We ran HSE on CrPt5(010) (Cmmm) (5.8-Å-thick slab) (remark: doubtful: it includes the strain energy of another functional's geometry) and found that its specific surface energy is 1.79 J m⁻².
We ran DFT-LDA on the (11-20) surface of GaAlSe3 (R3c) (12.9 Å film) (remark: doubtful: it includes the strain energy of another functional's geometry) and found that its specific surface energy is 0.47 J m⁻².
When the (110) surface of SrSn2Te3 (Pmc21) (12.1 Å film) is calculated with BEEF-vdW (remark: doubtful: it includes the strain energy of another functional's geometry), the specific surface energy is 0.27 J m⁻².
We ran GGA-PBEsol on the (110) surface of HfZr2CN2 (I4/mmm) (9.1 Å film) and found that its specific surface energy is 1.69 J m⁻².
When AgAuBr4Cl2Cs2(100) (I4/mmm) (15.1-Å-thick slab) is calculated with HSE, the specific surface energy is 0.09 J m⁻².
When CdPb3S5Sn(11-20) (R3m) (6.1-Å-thick slab) is calculated with vdW-DF2 (remark: doubtful: it includes the strain energy of another functional's geometry), the specific surface energy is 0.46 J m⁻².
When the (10-10) surface of Ga2AlAs3 (P31m) (18.0 Å film) is calculated with DFT-LDA (remark: doubtful: it includes the strain energy of another functional's geometry), the specific surface energy is 0.78 J m⁻².
We ran HSE on K3NbO2S2(110) (Fmm2) (6.9-Å-thick slab) and found that its specific surface energy is 0.26 J m⁻².
When AuBiSr(11-20) (P63mc) (9.6-Å-thick slab) is calculated with GGA-PBEsol, the specific surface energy is 0.67 J m⁻².
We ran r²SCAN on the (101) surface of Zr4CoPd (P4/mcc) (4.1 Å film) and found that its specific surface energy is 1.77 J m⁻².
We ran r²SCAN on Ag2F8Rh(001) (C2/m) (8.7-Å-thick slab) (remark: doubtful: it includes the strain energy of another functional's geometry) and found that its specific surface energy is 0.16 J m⁻².
When P4Pd2Sr(100) (I4/mmm) (6.9-Å-thick slab) is calculated with DFT-LDA (remark: doubtful: it includes the strain energy of another functional's geometry), the specific surface energy is 0.83 J m⁻².
We ran PET-OMat-S (machine-learned potential) on the (10-10) surface of Mg6In2Ga (P-62m) (13.9 Å film) and found that its specific surface energy is 0.58 J m⁻².
We ran HSE03 on Al6Rh5Ru(001) (Immm) (18.9-Å-thick slab) (remark: doubtful: it includes the strain energy of another functional's geometry) and found that its specific surface energy is 2.26 J m⁻².
We ran HSE on BiOS2Te(100) (P4/nmm) (11.8-Å-thick slab) (remark: doubtful: it includes the strain energy of another functional's geometry) and found that its specific surface energy is 0.31 J m⁻².
We ran r²SCAN on ordered In0.5Al0.5Se(001) (C2/c) (17.2-Å-thick slab) and found that its specific surface energy is 0.46 J m⁻².
We ran GGA-PBEsol on the (11-20) surface of Ti3CoS6 (R-3) (5.7 Å film) and found that its specific surface energy is 0.85 J m⁻².
When MoV4(0001) (R-3m) (8.7-Å-thick slab) is calculated with PET-MAD-S 1.6 (machine-learned potential), the specific surface energy is 3.26 J m⁻².
When the (110) surface of Ti2WNi (P4/mmm) (6.6 Å film) is calculated with r2SCAN+rVV10, the specific surface energy is 2.76 J m⁻².
We ran r2SCAN+SOC on AuInSr(100) (Pnma) (7.7-Å-thick slab) (remark: doubtful: it includes the strain energy of another functional's geometry) and found that its specific surface energy is 0.83 J m⁻².
We ran r2SCAN+rVV10+SOC on Ga3Nb2Pt(10-10) (P63/mmc) (13.4-Å-thick slab) (remark: doubtful: it includes the strain energy of another functional's geometry) and found that its specific surface energy is 2.00 J m⁻².
When the (110) surface of GaO (Imm2) (5.8 Å film) is calculated with PET-OMAD-S (machine-learned potential), the specific surface energy is 1.82 J m⁻².
We ran DFT-LDA on CdS2SeZn2(11-20) (R3m) (9.8-Å-thick slab) (remark: doubtful: it includes the strain energy of another functional's geometry) and found that its specific surface energy is 0.40 J m⁻².
When Mo4Nb5Ru(110) (P4/mmm) (4.5-Å-thick slab) is calculated with SevenNet-l3i5 (machine-learned potential), the specific surface energy is 2.07 J m⁻².